Simulation summary

Li2CoGeS4 [Pc] / r²SCAN / mean spins with what they induce (Co) 3 μB
K3LiMn2Cl9 [#164] / r2SCAN+U / magnetisation 0.29 T / spin polarisation at Fermi level 100 %
LuCoGa5 [P4/mmm] / r²SCAN / unscreened plasma energy of free electrons 4.86 eV / least unscreened plasma energy over polarisations 3.76 eV / lowest plasmon 15.08 eV / sunlight absorbed by an opaque piece 42 % / daylight through a 10 nm film 17 % / width of hyperbolic range 0.00 eV
C13H9ClN2O2S [#2] / r2SCAN+rVV10 / distance to the next valence band 0.14 eV
Ca3Ni3Zn8 [#71] / r²SCAN / permittivity at 633 nm (ε1) -11 / permittivity at 633 nm (ε2) 17
Cu2FeTi3(PO4)6 [#1] / r2SCAN+U / nearest neighbours (P–O) 1.51 Å / nearest neighbours (Ti–O) 1.86 Å / nearest neighbours (Fe–O) 1.92 Å / nearest neighbours (Cu–O) 1.95 Å
CaPd4As3 [#123] / r²SCAN / elastic constant (C11) 166 GPa / elastic constant (C12) 68.4 GPa / elastic constant (C13) 96.8 GPa / elastic constant (C33) 156 GPa / elastic constant (C44) 31.4 GPa / elastic constant (C66) 17.5 GPa
Ti5O9 [#1] / r2SCAN+U / shear modulus 85.4 GPa / Young's modulus 223 GPa / Poisson ratio 0.31 / density 4.25 g/cm³ / hydrostatic bulk modulus 190 GPa / universal anisotropy index 0.42; vs expt.: Ti5O9 (triclinic, P-1): density = 4.31 g/cm³ (X-ray density)
HfCrSb4 [Cm] / r²SCAN / electrons per atom (filled shells, Hf 5d) 3.3 / band centre from the Fermi level (filled shells, Hf 5d) -2.44 eV / electrons per atom (filled shells, Cr 3d) 5.0 / band centre from the Fermi level (filled shells, Cr 3d) -2.08 eV / electrons per atom (filled shells, Sb 5s) 1.7 / band centre from the Fermi level (filled shells, Sb 5s) -9.32 eV
ordered NaHg0.5Zn0.5F4 [#2] / r²SCAN / energy above hull 32 meV/atom / cohesive energy 3.01 eV/atom / density 4.62 g/cm³ / formation energy with spin-orbit coupling -2.087 eV/atom
SrNiN [#62] / r²SCAN / volume 17.4 Å³/atom
Ag3As11 [#8] / HSE06 / theoretical band gap 0.79 eV
Hf3Pt2CuZn3 [P-62m] / r²SCAN / plasma frequency 3.67 eV / rms Fermi velocity 3.74 ×10⁵ m/s / resistivity times mean free path 16.2 ×10⁻¹⁶ Ω m² / lowest plasma frequency 2.24 eV / highest plasma frequency 5.51 eV / resistivity times mean free path along best axis 8.00 ×10⁻¹⁶ Ω m²
LiNiPdF6 [#102] / r2SCAN+U / net magnetic moment 0.00 μB/atom
Na3AuH4 [#31] / HSE06 / theoretical least direct gap 2.77 eV / theoretical band gap with spin-orbit coupling 2.69 eV / theoretical least direct gap with spin-orbit coupling 2.71 eV
YTaFe4 [F-43m] / r²SCAN / site moments (Y) -0.36 μB / site moments (Ta) -1.06 μB / site moments (Fe) 2.53 μB
Ba3La2(CO3)5F2 [#12] / r²SCAN / electrons per atom (filled shells, C 2p) 1.4 / band centre from the valence band top (filled shells, C 2p) -6.16 eV / electrons per atom (filled shells, O 2p) 4.8 / band centre from the valence band top (filled shells, O 2p) -3.35 eV / electrons per atom (filled shells, F 2p) 5.7 / band centre from the valence band top (filled shells, F 2p) -3.15 eV
Ti3MoIr2 [#123] / r²SCAN / permittivity at 633 nm (ε1) -4.2 / permittivity at 633 nm (ε2) 32
CaScGaS4 [Imma] / r2SCAN+SOC / valence spin splitting 0.00 meV / valence spin splitting coefficient α 0.00 eV Å / conduction spin splitting 0.00 meV / conduction spin splitting coefficient α 0.00 eV Å
La2Ni3PdSi4 [P-4m2] / r²SCAN / volume 16.6 Å³/atom
Ta6NiAu [#200] / r²SCAN / mean Bader basin volume (Ta) 16.4 Å³ / mean Bader basin volume (Ni) 15.8 Å³ / mean Bader basin volume (Au) 21.7 Å³
Co2Ni3Pt [#166] / r²SCAN / site moments (Ni) 0.83 μB / site moments (Pt) 0.35 μB
CuCNH2S2 [P212121] / HSE06 / theoretical least direct gap 2.84 eV / theoretical band gap with spin-orbit coupling 2.73 eV
TaRuRh2 [#123] / r²SCAN / states at Fermi level with spin-orbit coupling 0.76 per eV per atom / cohesive energy with spin-orbit coupling 6.54 eV/atom
ScZrC [C2/m] / r²SCAN / interband ε2 (0.5 eV) 21 / interband ε2 (0.75 eV) 19 / interband ε2 (1 eV) 25 / interband ε2 (1.25 eV) 20 / interband ε2 (1.5 eV) 17 / interband ε2 (2 eV) 9.5
NaVSi2O6 [C2/c] / HSE06 / theoretical band gap 3.36 eV
Ca7NiIr2O12 [#155] / r2SCAN+U / nearest neighbours (Ir–O) 2.00 Å / nearest neighbours (Ni–O) 2.18 Å / nearest neighbours (Ca–O) 2.30 Å
La2RhZn2 [#12] / r²SCAN / plasma frequency 3.03 eV / rms Fermi velocity 3.49 ×10⁵ m/s / resistivity times mean free path 19.9 ×10⁻¹⁶ Ω m² / lowest plasma frequency 2.64 eV / highest plasma frequency 3.29 eV / resistivity times mean free path along best axis 17.4 ×10⁻¹⁶ Ω m²
BaMg3In3 [#59] / r²SCAN / nearest neighbours (Mg–In) 2.94 Å / nearest neighbours (Ba–In) 3.68 Å
ZnNiTiO(PO4)2 [#62] / r2SCAN+U / site moments (Ni) 1.71 μB
La6Pt5Au [C2/m] / r²SCAN / states at Fermi level with spin-orbit coupling 0.51 per eV per atom
Ba3YGa2O8 [#12] / HSE06 / sizes of the largest moments within atomic spheres (O) 0.43 μB